rhombohedral AgIrTe$_2$ (space group R$\bar{3}$m) was studied in r²SCAN+rVV10 shifted to the HSE06 gap, where its n(E ⊥ c) at 589 nm equals 4.10 and its index of refraction along c at a wavelength of 589 nm equals 3.76. monoclinic KLiCdO$_2$ (space group C2/m) was studied in r2SCAN meta-GGA, where its effective hole mass parallel to b equals 0.95 m₀, its effective hole mass along a direction 7° from the a axis equals 6.9 m₀ and its effective mass of holes at 7° to the ab-plane normal equals 16 m₀. Ba5Sb4 (space group Cmce) was studied in r²SCAN+rVV10, where its electron effective mass for density of states calculations equals 6.0 m₀, its conduction-band effective DOS at room temperature equals 3.7e+20 per cm³, its energy separation to the next conduction band equals 0.00 eV, its effective mass of holes equals 0.67 m₀, its hole density-of-states effective mass equals 0.81 m₀ and its N$_v$ at room temperature equals 1.8e+19 per cm³. Within r2SCAN meta-GGA, monoclinic EuCu$_2$Sn$_2$ (space group C2/m) is found to have a n(Sn 5s) per atom summed over filled states of 1.4, a centroid of the occupied Sn 5s PDOS (E$_F$ = 0) of -7.45 eV, a n(Sn 5p) per atom summed over filled states of 3.0 and a centroid of the occupied Sn 5p PDOS (E$_F$ = 0) of -2.72 eV. rhombohedral Ni$_3$Cu$_2$ (space group R$\bar{3}$m) was studied in r2SCAN meta-GGA, where its average Bader volume of Ni equals 10.8 Å3 and its average Bader volume of Cu equals 11.0 Å3. triclinic C$_{12}$H$_{12}$CdCl$_2$N$_2$O$_2$ (space group P$\bar{1}$) was studied in HSE06 hybrid DFT, where its calculated minimum direct band gap equals 3.89 eV and its calculated band-gap energy (incl. SOC) equals 3.64 eV. rhombohedral Rb$_3$(B$_{12}$H$_{12}$)Br (space group R$\bar{3}$m) was studied in HSE06 hybrid DFT, where its calculated band gap E$_g$ equals 6.11 eV. Within r²SCAN+U shifted to the HSE06 gap, triclinic Rb$_2$Ni(H$_2$P$_2$O$_7$)$_2$·2H$_2$O (space group P$\bar{1}$) is found to have a static refractive index n(0) of 1.53, a high-frequency relative permittivity of 2.35, a refractive index at a wavelength of 589 nm of 1.54, a zero-frequency electronic birefringence Δn(0) of 0.043, a Δn(589 nm) of 0.044 and a V$_d$ of 82.